Calculated properties

Task: estimate the TASK on r²SCAN geometries result for Ge (Fd-3m) with In on 1.85% of the Ge sites (8.1×10²⁰ cm⁻³) (periodic array of neutral dopants, at the undoped r2SCAN lattice, no spin-orbit coupling, conduction band edge taken at L) (remark: not checked against measurements).
Answer: Fermi level depth below the valence band maximum (undoped host, rigid-band approximation, same hole concentration) 0.401 eV and density of states at EF with the host bands unperturbed and EF shifted to give the same hole concentration 3.4e+21 per eV per cm³

Q: What does r2SCAN meta-GGA give for GaAs (F-43m) with Cd on 3.7% of the Ga sites (8.1×10²⁰ cm⁻³) (periodic array of neutral dopants, at the undoped r2SCAN lattice, no spin-orbit coupling) (remark: not checked against measurements)?
A: The energy difference between the valence band edge and the Fermi level (Ev − EF) is 0.243 eV and the EC − EF is 1.073 eV.

Task: estimate the r2SCAN meta-GGA result for 4.5×10²⁰ cm⁻³ Ga-doped SiC (polytype 3C, F-43m, Si-site dopant fraction 0.926%) (periodic neutral impurities, r2SCAN lattice of the undoped host, spin-orbit coupling neglected) (remark: not checked against measurements).
Answer: valence band maximum relative to the Fermi level in the undoped crystal with the same hole density and a uniform neutralising background 0.066 eV

Task: estimate the LAK on r²SCAN geometries result for 3C-SiC (space group F-43m) doped with 1.5×10²¹ cm⁻³ Ga occupying 3.12% of the Si sites (periodic neutral impurities, r2SCAN lattice of the undoped host, spin-orbit coupling neglected) (remark: not checked against measurements).
Answer: energy difference between the valence band edge and the Fermi level (Ev − EF) 0.136 eV and EC − EF 2.228 eV

Task: estimate the r2SCAN meta-GGA result for Be-doped GaAs (F-43m, 6.25% of Ga sites substituted, 1.4×10²¹ cm⁻³) (periodic neutral impurities, r2SCAN lattice of the undoped host, spin-orbit coupling neglected) (remark: not checked against measurements).
Answer: valence band maximum relative to the Fermi level in the undoped crystal with the same hole density and a uniform neutralising background 0.346 eV

Q: What does TASK on r²SCAN geometries give for 1.0×10²¹ cm⁻³ B-doped SiC (polytype 4H, P63mc, C-site dopant fraction 2.08%) (periodic supercell, dopant charge state q = 0, k site next to 4 Si, undoped r2SCAN cell parameters, site point group 3m, SOC not included) (remark: not checked against measurements; another form is close in energy, and other methods may prefer it)?
A: The energy difference between the valence band edge and the Fermi level (Ev − EF) is 0.104 eV and the EC − EF is 2.907 eV.

Task: estimate the r2SCAN meta-GGA result for Si3Ge in the P-4m2 structure with 0.694% substitution of Si by In (2.5×10²⁰ cm⁻³) (ordered alloy, periodic array of neutral dopants, site beside 2 Si and 2 Ge, at the undoped r2SCAN lattice, site symmetry mm2, no spin-orbit coupling) (remark: not checked against measurements; another form is close in energy, and other methods may prefer it; the Fermi level is uncertain).
Answer: energy difference between the valence band edge and the Fermi level (Ev − EF) 0.165 eV and EC − EF 0.639 eV

Q: What does TASK on r²SCAN geometries give for Si:In (Fd-3m, [In] = 7.7×10²⁰ cm⁻³, 1.56% of Si sites) (periodic neutral impurities, r2SCAN lattice of the undoped host, spin-orbit coupling neglected) (remark: not checked against measurements)?
A: The energy difference between the valence band edge and the Fermi level (Ev − EF) is 0.260 eV and the EC − EF is 1.129 eV.

Q: What does HSE06 on r²SCAN geometries give for Zn-doped GaAs (F-43m, 6.9×10²⁰ cm⁻³, 3.12% of Ga sites substituted) (periodic neutral impurities, r2SCAN lattice of the undoped host, spin-orbit coupling neglected) (remark: not checked against measurements)?
A: The Fermi level depth below the valence band maximum (undoped host, rigid-band approximation, same hole concentration) is 0.228 eV and the density of states at EF with the host bands unperturbed and EF shifted to give the same hole concentration is 4.7e+21 per eV per cm³.

Task: estimate the r2SCAN meta-GGA result for GaAs (F-43m) with C on 3.12% of the As sites (6.9×10²⁰ cm⁻³) (periodic array of neutral dopants, at the undoped r2SCAN lattice, no spin-orbit coupling) (remark: not checked against measurements).
Answer: valence band maximum relative to the Fermi level in the undoped crystal with the same hole density and a uniform neutralising background 0.224 eV

Q: What does TASK on r²SCAN geometries give for Ge:Al (Fd-3m, [Al] = 3.4×10²⁰ cm⁻³, 0.781% of Ge sites) (periodic dopants in charge state q = 0, undoped lattice parameters from r2SCAN, w/o SOC, CB edge taken as Ec(L)) (remark: not checked against measurements)?
A: The energy difference between the valence band edge and the Fermi level (Ev − EF) is 0.231 eV and the EC − EF is 1.002 eV.

Q: What does r²SCAN on r²SCAN+rVV10 geometries give for 2H-WS2 (P63/mmc) with Nb on 4.17% of the W sites (7.7×10²⁰ cm⁻³) (bulk layered crystal, periodic array of neutral dopants, at the undoped r2SCAN+rVV10 lattice, no spin-orbit coupling) (remark: not checked against measurements)?
A: The energy difference between the valence band edge and the Fermi level (Ev − EF) is 0.400 eV and the EC − EF is 1.504 eV.

Q: What does TASK on r²SCAN geometries give for 3C-SiC (space group F-43m) doped with 1.5×10²¹ cm⁻³ B occupying 3.12% of the Si sites (periodic neutral impurities, r2SCAN lattice of the undoped host, spin-orbit coupling neglected) (remark: not checked against measurements)?
A: The valence band maximum relative to the Fermi level in the undoped crystal with the same hole density and a uniform neutralising background is 0.165 eV.

Task: estimate the r2SCAN meta-GGA result for InP (F-43m) with Be on 1.56% of the In sites (3.1×10²⁰ cm⁻³) (periodic array of neutral dopants, at the undoped r2SCAN+rVV10 lattice, no spin-orbit coupling) (remark: not checked against measurements).
Answer: energy difference between the valence band edge and the Fermi level (Ev − EF) 0.109 eV and EC − EF 1.190 eV

Task: estimate the TASK on r²SCAN geometries result for Ga-doped SiGe (F-43m, 3.7×10²⁰ cm⁻³, 1.56% of Si sites substituted) (ordered alloy, periodically repeated neutral dopants, lattice constants fixed at the undoped r2SCAN values, no SOC) (remark: not checked against measurements).
Answer: Fermi level depth below the valence band maximum (undoped host, rigid-band approximation, same hole concentration) 0.213 eV and density of states at EF with the host bands unperturbed and EF shifted to give the same hole concentration 2.7e+21 per eV per cm³

Task: estimate the TASK on r²SCAN+rVV10 geometries result for WSe2 (2H polytype, P63/mmc) containing 3.2×10²⁰ V atoms per cm³ on 2% of its W lattice sites (bulk layered host at its undoped r2SCAN+rVV10 lattice constants, regularly spaced neutral dopants, without spin-orbit effects) (remark: not checked against measurements).
Answer: Fermi level depth below the valence band maximum (undoped host, rigid-band approximation, same hole concentration) 0.210 eV and density of states at EF with the host bands unperturbed and EF shifted to give the same hole concentration 2.4e+21 per eV per cm³